Computed values

When Rb6Cl2I3Br (C2) is calculated with HSE06 (remark: doubtful: it includes the strain energy of another functional's geometry), the energy of mixing from Rb3ClBr2 and Rb3ClI2 in the Immm structure is 3.129 meV/atom.